Computed values

According to GFN1-xTB (tight binding), orthorhombic SnSi11 in No. 21 (-1.5% biaxial strain parallel to (001)) has a volume of 16.8 Å³ per atom.